Simulation summary

compound	space group	system	theory	remark	theoretical band gap [eV]	observed
monoclinic zirconium trisulfide	P2₁/m	+1% [100] uniaxial strain	TASK	-	1.87	unstrained ZrS3 (monoclinic, P21/m): optical gap 2.17 eV (single crystal, optical transmission)
tetragonal Lu₂MoO₆	I4̄2m	-	B1WC	-	4.96	-
monoclinic Nb₂Ni	C2/m	-	DFT (PBEsol)	-	0.00	-
tetragonal B₂CIr₂La	I4/mmm	-	HSE06 hybrid DFT	-	0.00	-
cubic Pt₇Ru	Fm3̄m	-	HSE06 hybrid DFT	-	0.00	-
triclinic Hf₂S₃Se₃Ti	P1	at a pressure of 1.5 GPa	SCAN	-	0.36	-
cubic Cs₂GaH₆Na	Fm3̄m	-	r2SCAN meta-GGA	-	1.59	-
monoclinic AgHfO₅P	C2/c	-	GW (G0W0 from r²SCAN)	-	5.15	-
Pb4SSe3	R-3m	-	r²SCAN50+SOC	-	1.78	-
tetragonal magnesium sulfide	P4₂/mnm	-	HSE06 hybrid DFT	-	4.49	-
trigonal BaMg₅P₄	P3̄m1	-	HSE06 hybrid DFT	-	1.50	-
trigonal BaO₆PbW	P312	at a pressure of 4 GPa	HISS	-	3.34	-
monoclinic As₅GaSb₄	Cm	-	r²SCAN+D4+SOC	-	1.06	-
Mg3Cd3S4Te2	P3m1	on the lattice of Mg3Zn3S4Te2	HSE06 hybrid DFT	-	1.43	-
hexagonal AlAsCa₃O₃	P6₃/mmc	-	DFT (PBEsol)	-	0.81	-
trigonal CdPb₂Se₃	P3̄m1	-	HSE06 hybrid DFT	-	0.95	-
tetragonal ordered MgS₀.₄Te₀.₆	I4̄m2	[110]–[001] shear strain: +1.8%	BLYP	-	2.12	-
Ti3NbAl2	P-3m1	-	DFT-LDA	-	0.00	-
Ba2Se2S	P-1	-	rVV10	-	1.46	-
AlPS4	I-4	-	DFT (PBEsol)	-	2.15	-
cubic PRhZr	F4̄3m	-	HSE06 hybrid DFT	-	1.90	-
Hg4SSe2Te	P-4m2	on the lattice of Cd4SSe2Te	HISS+SOC	doubtful: so small a gap may close between the k-points	0.07	-
orthorhombic ordered Cd₀.₅Hg₀.₅Te	Pmm2	-	HSE06 hybrid DFT	-	0.65	-
orthorhombic magnesium silicon nitride	Pna2₁	under biaxial strain of -0.8% in the (001) plane	M06-SX	-	6.06	unstrained MgSiN2 (Pna21): band gap 5.6 eV (X-ray emission and absorption)